First-principles data

Q: What does r2SCAN give for a (111) slab of Pt3Rh3Ni2 (No. 229)?
A: The surface energy σ is 1.86 J/m².

Task: estimate the r2SCAN result for the (112) surface of LiAgF4 (I4/mcm).
Answer: surface energy σ 0.27 J/m²

Task: estimate the r2SCAN+D4 result for a (010) slab of Nd(NH2SO3)3·2H2O (No. 2).
Answer: surface energy σ 0.23 J/m²

Task: estimate the r2SCAN+rVV10 result for a (01-18) slab of Zr2ScN2 (No. 166).
Answer: surface energy σ 1.91 J/m²

Task: estimate the r2SCAN result for a (101) slab of NbTaCd2O7 (No. 74).
Answer: surface energy σ 1.32 J/m²

Q: What does r2SCAN+rVV10 give for a (0001) slab of Th2CsAs2P (No. 186)?
A: The surface energy σ is 0.52 J/m².

Task: estimate the r2SCAN result for a (21-31) slab of Al2Mo3W3 (No. 155).
Answer: surface energy σ 3.14 J/m²

Q: What does r2SCAN+rVV10 give for the (110) surface of Cs7Zn12InSe16 (P1)?
A: The surface energy σ is 0.38 J/m².

Q: What does r2SCAN give for a (001) slab of GaCu3Ni12V4 (No. 11)?
A: The surface energy σ is 1.28 J/m².

Q: What does r2SCAN give for the (100) surface of Zn4O(BO3)2 (F4132) (remark: may be polar)?
A: The surface energy σ is 1.31 J/m².

Q: What does r2SCAN give for a (111) slab of HfSr2O4 (No. 55)?
A: The surface energy σ is 0.88 J/m².

Task: estimate the r2SCAN result for a (112) slab of InAsO4 (indium orthoarsenate) (No. 63).
Answer: surface energy σ 0.69 J/m²

Task: estimate the r2SCAN+rVV10 result for a (112) slab of K2NiF4-type dicalcium germanate.
Answer: surface energy σ 1.45 J/m²

Task: estimate the r2SCAN result for a (001) slab of Al2Ag6Ta (No. 139).
Answer: surface energy σ 0.92 J/m²

Task: estimate the r2SCAN result for a (10-17) slab of Rh5Ge3 (No. 166).
Answer: surface energy σ 1.71 J/m²

Task: estimate the r2SCAN result for the (041) surface of VReN3 (Cmcm).
Answer: surface energy σ 1.50 J/m²

Task: estimate the r2SCAN result for a (01-1) slab of Rh7Ta4Hf2Sb6As (No. 1) (remark: may be polar).
Answer: surface energy σ 1.78 J/m²

Task: estimate the r2SCAN result for a (20-1) slab of ThB4O8 (No. 15).
Answer: surface energy σ 1.08 J/m²

Q: What does r2SCAN+rVV10 give for a (010) slab of Ru4YCs3Si2P2 (No. 63)?
A: The surface energy σ is 0.10 J/m².

Q: What does r2SCAN+rVV10 give for a (20-1) slab of InPbTeI (No. 12)?
A: The surface energy σ is 0.27 J/m².

Task: estimate the r2SCAN result for a (100) slab of AuNi3N (No. 221).
Answer: surface energy σ 1.56 J/m²

Task: estimate the r2SCAN result for a (110) slab of FeTa4SiB2 (No. 140).
Answer: surface energy σ 3.23 J/m²

Task: estimate the r2SCAN result for the (100) surface of Ba (Im-3m).
Answer: surface energy σ 0.34 J/m²

Q: What does r2SCAN+rVV10 give for a (010) slab of SnAu6Pd3 (No. 65)?
A: The surface energy σ is 1.36 J/m².

Q: What does r2SCAN give for a (210) slab of rock salt magnesium telluride?
A: The surface energy σ is 0.39 J/m².

Q: What does r2SCAN give for the (10-18) surface of Zr6Ni7Sn6 (P3m1) (no spin)?
A: The surface energy σ is 1.90 J/m².

Task: estimate the r2SCAN+rVV10 result for the (111) surface of KTl3F4 (P4/nmm).
Answer: surface energy σ 0.28 J/m²

Q: What does r2SCAN+rVV10 give for a (10-11) slab of ScKSeS (No. 160)?
A: The surface energy σ is 0.63 J/m².

Task: estimate the r2SCAN result for a (10-10) slab of TaZrC2 (No. 194).
Answer: surface energy σ 2.34 J/m²

Q: What does r2SCAN+rVV10 give for a (33-1) slab of Na2PSe2S (No. 12)?
A: The surface energy σ is 0.33 J/m².

Q: What does r2SCAN give for a (10-11) slab of Sn4Pd (No. 152)?
A: The surface energy σ is 0.45 J/m².

Task: estimate the r2SCAN result for the (100) surface of CaCdW2O8 (I-4).
Answer: surface energy σ 1.00 J/m²